{"compound": "CsAsH", "space_group": "C2/m, #12", "method": "r2SCAN with spin–orbit coupling", "SOC-induced valence-band spin splitting [meV]": 0.00, "linear spin-splitting coefficient for holes [eV Å]": 0.00, "magnitude of the conduction-band spin splitting [meV]": 0.00, "conduction-band spin-splitting coefficient α [eV Å]": 0.00}
{"compound": "Ta3WB4", "space_group": "Pm, #6", "method": "DFT (r2SCAN)", "Vzz(W) [×10²¹ V/m²]": -1.83, "(Vxx − Vyy)/Vzz at the W site": 0.92}
{"compound": "Ag2In", "space_group": "I4/mmm, #139", "method": "DFT (r2SCAN)", "Ag 4d PDOS per atom integrated over occupied states": 9.8, "Ag 4d-band center vs. EF (occupied states) [eV]": -5.19, "In 5s PDOS per atom integrated over occupied states": 1.4, "In 5s-band center vs. EF (occupied states) [eV]": -5.71, "In 5p PDOS per atom integrated over occupied states": 2.5, "In 5p-band center vs. EF (occupied states) [eV]": -3.39}
{"compound": "BaPt2SnSb", "space_group": "P4/nmm, #129", "method": "DFT (r2SCAN)", "average Ba Bader charge [e]": 1.30, "average Pt Bader charge [e]": -1.08, "average Sn Bader charge [e]": 0.51, "average Sb Bader charge [e]": 0.33}